Task: estimate the r2SCAN result for Ca3Zn2Si2 in C2/m.
Answer: ρλ along the worst axis 63.0 ×10⁻¹⁶ Ω m²

Task: estimate the r2SCAN+rVV10 shifted to the HSE06 gap result for Cs1 Cu1 O2 Rb2 in #58.
Answer: refractive index na at 589 nm 1.89, refractive index along the b axis at 589 nm 1.90 and refractive index nc at 589 nm 1.90